- non-crystalline Ga-Zn oxide of metal composition Ga:Zn = 1:1, Zn atom (bonded to 4 O at 1.90 to 2.11 Å), non-defective cell, melt-quench realization 6: r²SCAN with semicore states (remark: such values missed their lab check; a learned potential made the glass) ⁶⁷Zn quadrupolar coupling constant C_Q -27.5 MHz
- clean silicon (111) surface with its 2×2 adatom–rest-atom reconstruction, Cl atom (bonded to Si of the surface) of reacted HCl (split into Cl (on Si) and H (on Si)), adsorbed at an areal density of 0.65/nm²: r²SCAN+rVV10 (remark: the real surface's full reconstruction is left out; other products may be lower) Cl–Si bond length to the surface 2.07 Å, height above the topmost non-hydrogen atom of the adsorbate-free surface 2.3 Å
- isolated Sn adatom at the A-type step (square microfacet) of Rh(111): transition-state theory on PBEsol (remark: the same calculation in r2SCAN+rVV10 missed its lab check on barriers; only a scale, as the barrier is under 3 kT) intralayer hop rate per path on the terrace, 250 °C 8.9e+10 s⁻¹, intralayer hop rate per path on the terrace, 400 °C 1.7e+11 s⁻¹
- PtSi (Pnma, #62), mode I cleavage on (101), MnP prototype, lattice parameters b < a < c, cut across a 0.78 Å interplanar gap, each side ending in Si: r2SCAN meta-GGA (remark: in r2SCAN the structure is unstable, or nearly so, even before it's strained) cohesive stress at a rigid separation of 1.05 Å 17.5 GPa, cohesive stress at a rigid separation of 1.4 Å 8.30 GPa, cohesive stress at a rigid separation of 1.9 Å 3.42 GPa, cohesive stress at a rigid separation of 2.6 Å 1.37 GPa, cohesive stress at a rigid separation of 3.6 Å 0.47 GPa
- HfSiO₄ (I4₁/amd, #141), interstitial copper: DD-RSH-CAM (remark: a lower state may be missing; the carriers may be the host's own; a further charge may be stable; this method missed its lab check) lowest thermodynamically stable charge state -1 e
- monoclinic ZrO₂, pair made of a hafnium dopant on a zirconium site and a nitrogen dopant on an oxygen site, charge 0, spin 1/2, on the O site with 3 Zr at a mean 2.09 Å, about C1 symmetry, nucleus: Zr with 6 O at 2.07 to 2.28 Å and 1 N at 2.12 Å, 2.12 Å from the atom with the most spin: HSE06 hybrid DFT (remark: this charge is never the stable one; the isotropic part lacks core polarization) axial hyperfine parameter b of ⁹¹Zr (defined by A∥ = a + 2b) -1.87 MHz
- gaseous MgCl(NiPr2), name: chloro(diisopropylamido)magnesium: ωB97M-V//ωB97X-D3(BJ) Mg 3s character of the added electron's orbital in the geometry-optimised anion 59 %, Cl 3p character of the added electron's orbital in the geometry-optimised anion 5 %, proportion of the additional electron's orbital in the relaxed negative ion not described by the free atoms' occupied shells 26 %, root-mean-square radius of the excess electron's orbital at the optimized anion geometry 2.4 Å
- WS₂, primary S recoil, 2H polytype, bonded to 3 W, 150-atom supercell at 0 K, r2SCAN+rVV10 lattice, recoil along [0.7 0.3 -1 0.48], 31° off a bond direction, passing 0.8 Å from the S atom 4.4 Å ahead, single trajectory at 56.3 eV recoil: RPBE on r²SCAN geometries (remark: not checked against measurements) highest potential energy of any trajectory frame, referenced to the ideal crystal 39.67 eV
- amorphous SiO2 with 4.1 OH per nm², band of the antisymmetric Hf-O stretch of O bonded to C and Hf (mixed with the O-C stretch of CH3 bonded to O; one mode per cell) at the reacting site before the step O-H* + O-Hf(OMe)3* → (O)2Hf(OMe)2* + MeOH (earlier: Hf(OMe)4 monomer binds at O-H and loses OMe as MeOH), 1.5 nm² cell: DFT (PBEsol) (remark: not checked against measurements; one small patch, and a learned potential made the glass; less sure, as it couples to atoms that were held) integrated IR absorption intensity per cell, polarised along the surface normal 19 km/mol
- BP (F-43m) at 3.12% Be occupancy of the B site (1.3×10²¹ Be atoms per cm³), neutral dopants on a regular lattice, r2SCAN cell of the dopant-free crystal, SOC off: TASK on r²SCAN geometries (remark: the same calculation in HSE06 missed its lab check) optical effective mass of the undoped host at the same hole concentration in the rigid-band approximation 0.374 m_e, bare plasma frequency ω_p of the pristine host under rigid-band p-type doping to the same carrier density 2.22 eV
- amorphous multicomponent oxide with In, Ga and Zn cations in a mole ratio of 1:2:1, O atom (bonded to 3 Ga and 1 Zn at 1.85 to 2.36 Å), non-defective cell, melt-quench realization 7: r²SCAN with semicore states (remark: such values missed their lab check; a learned potential made the glass) oxygen-17 quadrupolar coupling C_Q 2.80 MHz
- IrSi (Pnma, #62), Sᵢ diffusion, kick-out path with S replacing lattice Si, fastest axis [001], S₂ pressure of 1 bar, dilute limit, compound formation neglected: PBEsol + harmonic transition-state theory on rescaled r²SCAN geometries and vibrations (remark: not checked against measurements; one saddle of the network is mostly a move of host atoms, with an assumed prefactor) log10 permeability in atoms/(m·s) at 100 °C -33.5, log10 permeability in atoms/(m·s) at 400 °C -10.9, log10 permeability in atoms/(m·s) at 800 °C -0.4
- amorphous Ga-Zn oxide (Ga:Zn = 1:2), O atom (bonded to 3 Ga; 3.36 Å from the defect) at an O vacancy (charge +2; the missing O was bonded to 1 Ga and 3 Zn; nearest metals Zn at 2.5 Å, Zn at 2.7 Å, Zn at 2.8 Å, Zn at 2.9 Å and Ga at 3.0 Å): r2SCAN meta-GGA (remark: such values missed their lab check; a learned potential made the glass; includes a lasting rearrangement of the glass) oxygen-17 quadrupolar coupling C_Q 6.11 MHz, asymmetry parameter η of the electric field gradient tensor 0.29
- hydroxylated β-Ga2O3(010), with 5.8 terminal OH and 5.8 bridging OH per nm², reaction O-Sn(OMe)3* + H2O → O-Sn(OH)(OMe)2* + MeOH (co-reactant's ligand exchange; following O-H* + Sn(OMe)4 → O-Sn(OMe)3* + MeOH; the grafted Sn is bonded to two O and one OH of the surface), 1.37 nm² cell: ωB97M-V//r²SCAN+rVV10 (remark: not checked against measurements) adsorption energy of the reactant before it reacts (negative values mean binding) -0.66 eV, E(separated products) − E(separated reactants) -0.03 eV, E(adsorbed products) − E(separated reactants), before desorption -0.40 eV, desorption energy of the gas-phase product 0.36 eV
- La₂Si₂O₇ with an amorphous structure, reaction Si-O + HF → Si-F + H-O of one molecule with one Si-O bond, attack on Si with 4 O ligands, at one bond of length 1.61 Å selected for a low TS, leaving O attached to 1 Si and 2 La at 121° and 125° relative to the bond: PBE0-D3(BJ) on r²SCAN+rVV10 geometries (remark: not checked against measurements; a learned potential made the glass; other bonds change too; the search is unsure in glasses with a metal) E(pre-reaction complex) − E(empty glass) − E(free molecule) -0.48 eV
- non-crystalline In-Zn oxide of metal composition In:Zn = 5:1, O atom (bonded to 4 In and 1 Zn; 3.52 Å from the defect) at an O vacancy holding two H (charge 0; as two H on metals; the missing O was bonded to 2 In and 1 Zn; nearest metals Zn at 1.9 Å, In at 2.2 Å, In at 2.4 Å, Zn at 3.2 Å and In at 3.4 Å): HSE06 on r²SCAN geometries (remark: such values missed their lab check; a learned potential made the glass; the structure isn't a minimum in HSE06) oxygen-17 quadrupolar coupling C_Q -1.88 MHz
- zinc and titanium co-doped GaN, hexagonal BN-like polymorph with planarity enforced, 8.33% and 8.33% of cation sites respectively, lattice-matched in plane to wurtzite (0001), biaxially strained by -2%, one SQS supercell (Ga₄₀Zn₄Ti₄N₄₈): r²SCAN+rVV10 effective coordination number (ECN) of Ga 3.0, mean bond distance of Ga to its bonded neighbours 1.820 Å, effective coordination number (ECN) of Zn 3.0, mean bond distance of Zn to its bonded neighbours 1.863 Å, effective coordination number (ECN) of Ti 3.5, mean bond distance of Ti to its bonded neighbours 1.866 Å
- CH₂CCHC(CH₂)O* on Al/Cu-terminated η2-CuAl(001), Miller indices in the b < c < a setting: r²SCAN+rVV10//rev-vdW-DF2 (remark: the same calculation in rev-vdW-DF2 missed its lab check) formation energy referenced to gas-phase CH₄, H₂O and H₂ 5.12 eV
- zero-bias MIM junction of FE Hf₀.₅Zr₀.₅O₂(001) (Pca2_1) with Mo(110) on both sides, 8 cation planes thick, ordered alloy, bcc Mo strained to fit the film, abrupt single-domain model, polarization counted from cubic fluorite, with Ti in place of all the outermost cations at its top interface: RPBE on r²SCAN+rVV10 geometries (remark: not checked against measurements; such voltages were far off in lab checks, mostly with the wrong sign) V_bi at D = 0 (top electron barrier minus bottom) 0.06 V
- the product complex of the gas-phase abstraction PtF6 + SiCl3 → PtF5 + SiCl3F, doublet: PW6B95-D3(BJ)//ωB97X-D3(BJ) (remark: not checked against measurements; strong spin-orbit coupling is left out) enthalpy change from the free reactants at 298 K -547.9 kJ mol⁻¹
- rhombohedral BaTiO₃, bismuth dopant on a titanium site, Δμ_i = 0 for all elements, relative to the elemental phases: r²SCAN with HSE06 band edges (remark: not checked against measurements) defect formation energy E^f for a mid-gap Fermi level 7.78 eV, lowest-formation-energy charge state at midgap 1 e
- decomposition of chemisorbed or physisorbed H₂O to surface-bound OH and H on Hf/N-terminated HfN(100): optB88-vdW//rev-vdW-DF2 (remark: the same calculation in rev-vdW-DF2 missed its lab check) activation barrier relative to the adsorbed reactant 0.39 eV, transition-state energy relative to the gas-phase reactant -0.43 eV
- 4H-SiC, pair made of a germanium dopant on a silicon site and a carbon vacancy, lowest-energy structure taken separately for each charge: HSE06 hybrid DFT (remark: not checked against measurements) ε(+1/0) − E_VBM at ΔV/V = -1.5% (hydrostatic) 1.717 eV, ε(+1/0) − E_VBM at ΔV/V = +1.5% (hydrostatic) 1.747 eV, CTL (+1/0) referenced to the valence band edge, +2% in-plane biaxial strain on (001) 1.695 eV, Fermi level above E_V at which the stable charge state changes between +1 and 0, for the lowest-energy defect orientation at -1% strain under uniaxial stress along [100] 1.584 eV, Fermi level above E_V at which the stable charge state changes between +1 and 0, for the lowest-energy defect orientation at +1% strain under uniaxial stress along [100] 1.670 eV
- the reaction PF2* → PF* + F* on Al-terminated NiAl(100): optB88-vdW//rev-vdW-DF2 (remark: the same calculation in rev-vdW-DF2 missed its lab check; an adsorbate has partly split; further bonds break past the saddle) activation barrier relative to the adsorbed reactant 0.03 eV